DFT results

BeCd₃S₂Se₂ (space group R3m)
functional: PET-OMAD-S (machine-learned potential)
lowest optical phonon at the zone centre (negative if imaginary): 28.56 cm⁻¹

TaMnNi₂ (space group I4/mmm)
functional: PET-OMat-S (machine-learned potential)
lowest optical phonon at the zone centre (negative if imaginary): 166.0 cm⁻¹

Na₄SnPb₃Br₁₂ (space group I4/m)
functional: MACE-MPA-0+D3(BJ) (machine-learned potential)
lowest optical phonon at the zone centre (negative if imaginary): -78.66 cm⁻¹

Ti3Ni4 (space group I4/mmm)
functional: PBEsol
lowest optical phonon at the zone centre (negative if imaginary): 109.1 cm⁻¹

Ga2AlAs2Bi (space group P3m1)
functional: PBEsol
lowest optical phonon at the zone centre (negative if imaginary): 20.13 cm⁻¹

Mn₄RhPt (space group F-43m)
functional: PET-OMat-S (machine-learned potential)
remark: not the ground state
lowest optical phonon at the zone centre (negative if imaginary): 113.4 cm⁻¹

MnFe₃PtNi (space group Pmm2)
functional: PBEsol
remark: doubtful
lowest optical phonon at the zone centre (negative if imaginary): 88.61 cm⁻¹

Ca₃TaO₆ (space group C2/m)
functional: MACE-MPA-0 (machine-learned potential)
lowest optical phonon at the zone centre (negative if imaginary): -91.69 cm⁻¹

TlICl₆ (space group R-3m)
functional: r2SCAN
lowest optical phonon at the zone centre (negative if imaginary): -60.59 cm⁻¹

SrPdIrAl5 (space group Imm2)
functional: PBEsol
lowest optical phonon at the zone centre (negative if imaginary): 85.55 cm⁻¹

GaAlB2P4 (space group P3m1)
functional: PET-MAD-S 1.6 (machine-learned potential)
lowest optical phonon at the zone centre (negative if imaginary): 84.85 cm⁻¹

TaMoCo₈Al₂ (space group P3m1)
functional: PBEsol
lowest optical phonon at the zone centre (negative if imaginary): 57.13 cm⁻¹

Cs2TiF2Br2Cl2 (space group Fmmm)
functional: PET-MAD-S 1.6 (machine-learned potential)
lowest optical phonon at the zone centre (negative if imaginary): -29.20 cm⁻¹

MgPbSSe (space group R3m)
functional: PET-OMat-S (machine-learned potential)
lowest optical phonon at the zone centre (negative if imaginary): 67.12 cm⁻¹

Pt₃Ni₄Cu (space group I4/mmm)
functional: rVV10
lowest optical phonon at the zone centre (negative if imaginary): 84.27 cm⁻¹

Ti₅Au₇ (space group C2/m)
functional: MACE-MPA-0 (machine-learned potential)
lowest optical phonon at the zone centre (negative if imaginary): 50.82 cm⁻¹